Simulation summary

Within r2SCAN+rVV10, V2Mo2O11 (space group R-3m) is found to have a magnitude of the Mo quadrupole coupling constant of 2.09 MHz and a position of the highest-frequency peak in the molybdenum NQR spectrum of 0.627 MHz. ZnGeO₃ (zinc metagermanate) (space group Amm2) was studied in DFT-r2SCAN, where its magnitude of the Ge quadrupole coupling constant equals 53.4 MHz and its position of the highest-frequency peak in the germanium NQR spectrum equals 8.89 MHz. VMn₂CoIr₂Ga₂ (space group P4̄m2) was studied in DFT-r2SCAN, where its magnitude of the Mn quadrupole coupling constant equals 3.51 MHz, its position of the highest-frequency peak in the manganese NQR spectrum equals 0.936 MHz, its V_zz(Co) equals 0.39 ×10²¹ V/m², its asymmetry parameter of the electric field gradient at Co equals 0.00, its magnitude of the Co quadrupole coupling constant equals 3.93 MHz and its position of the highest-frequency peak in the cobalt NQR spectrum equals 0.841 MHz. MgAg₂ZnGa intermetallic (space group P3m1) was studied in DFT-r2SCAN, where its magnitude of the Zn quadrupole coupling constant equals 18.3 MHz, its position of the highest-frequency peak in the zinc NQR spectrum equals 5.50 MHz, its V_zz(Ga) equals -7.35 ×10²¹ V/m², its asymmetry parameter of the electric field gradient at Ga equals 0.00, its magnitude of the Ga quadrupole coupling constant equals 30.4 MHz and its position of the highest-frequency peak in the gallium NQR spectrum equals 15.2 MHz. Within DFT-r2SCAN, Ca₂Cu₂In intermetallic (space group Immm) is found to have a magnitude of the Cu quadrupole coupling constant of 28.0 MHz, a position of the highest-frequency peak in the copper NQR spectrum of 14.2 MHz, a V_zz(In) of -3.15 ×10²¹ V/m², an asymmetry parameter of the electric field gradient at In of 0.07, a magnitude of the In quadrupole coupling constant of 58.9 MHz and a position of the highest-frequency peak in the indium NQR spectrum of 9.80 MHz. Within r2SCAN+rVV10, KSrPS₄ (space group Pnma) is found to have a magnitude of the Sr quadrupole coupling constant of 25.6 MHz, a position of the highest-frequency peak in the strontium NQR spectrum of 4.15 MHz, a V_zz(P) of 0.94 ×10²¹ V/m² and an asymmetry parameter of the electric field gradient at P of 0.43. Ni2Sb3 (space group R-3c) was studied in DFT-r2SCAN, where its magnitude of the Sb quadrupole coupling constant equals 223 MHz and its position of the highest-frequency peak in the antimony NQR spectrum equals 65.0 MHz. Within DFT-r2SCAN, GeS (germanium monosulfide) (space group P4₂/mnm) is found to have a magnitude of the S quadrupole coupling constant of 1.53 MHz and a position of the highest-frequency peak in the sulfur NQR spectrum of 0.841 MHz. Ti₂In intermetallic (space group I4/mmm) was studied in DFT-r2SCAN, where its magnitude of the In quadrupole coupling constant equals 146 MHz and its position of the highest-frequency peak in the indium NQR spectrum equals 24.0 MHz. Mg₂Ag₈In intermetallic (space group Imm2) was studied in DFT-r2SCAN, where its magnitude of the In quadrupole coupling constant equals 101 MHz and its position of the highest-frequency peak in the indium NQR spectrum equals 15.4 MHz. Ca2Pd2Si (space group Fdd2) was studied in DFT-r2SCAN, where its magnitude of the Pd quadrupole coupling constant equals 211 MHz, its position of the highest-frequency peak in the palladium NQR spectrum equals 57.3 MHz, its V_zz(Si) equals -1.85 ×10²¹ V/m² and its asymmetry parameter of the electric field gradient at Si equals 0.78. La₄BiTe₂S (space group P2/m) was studied in r2SCAN+rVV10, where its magnitude of the S quadrupole coupling constant equals 0.996 MHz and its position of the highest-frequency peak in the sulfur NQR spectrum equals 0.498 MHz. Sr₂PdPt₄Ge₃ (strontium palladium platinum germanide) (space group P4̄m2) was studied in DFT-r2SCAN, where its magnitude of the Pd quadrupole coupling constant equals 18.5 MHz and its position of the highest-frequency peak in the palladium NQR spectrum equals 5.55 MHz. Within DFT-r2SCAN, VMnAl (space group P4/nmm) is found to have a magnitude of the Mn quadrupole coupling constant of 3.31 MHz, a position of the highest-frequency peak in the manganese NQR spectrum of 0.992 MHz, a V_zz(Al) of -1.16 ×10²¹ V/m², an asymmetry parameter of the electric field gradient at Al of 0.00, a magnitude of the Al quadrupole coupling constant of 4.13 MHz and a position of the highest-frequency peak in the aluminum NQR spectrum of 1.24 MHz. Within DFT-r2SCAN, Ba₂LuO₄ (barium lutetium oxide) (space group I4/mmm) is found to have a magnitude of the Lu quadrupole coupling constant of 1164 MHz and a position of the highest-frequency peak in the lutetium NQR spectrum of 249 MHz. ScCuAs₂ (scandium copper arsenide) (space group P4/nmm) was studied in DFT-r2SCAN, where its magnitude of the Cu quadrupole coupling constant equals 6.32 MHz and its position of the highest-frequency peak in the copper NQR spectrum equals 3.16 MHz.